With r²SCAN, we obtain for an O atom (bonded to 2 In and 2 Zn; 3.76 Å from the defect) at an O vacancy (charge +2; the missing O was bonded to 2 In and 1 Zn; nearest metals In at 2.0 Å, In at 2.1 Å, Zn at 2.3 Å, Ga at 3.1 Å and Zn at 3.2 Å) in amorphous InGaZnO4 of low density (5.24 g/cm³) (remark: not checked against measurements; a learned potential made the glass; includes a lasting rearrangement of the glass; without the cell's charged background, about 0.2 eV higher per unit of positive charge; with the core hole its sign may differ) an initial-state chemical shift of the O 1s binding energy from its mean in the defect-free film of 0.32 eV and an O 1s binding energy shift in the initial-state approximation, relative to the same atom without the defect of -0.24 eV.